DFT results

When Nb₃VS₁₀ (niobium vanadium sulfide) (Pm, #6) is calculated with r2SCAN+D3(BJ) (remark: doubtful: the cell and its end members may not have kept one structure), the energy of mixing from V2S5 and Nb2S5 in the P21/m structure is 13.51 meV/atom.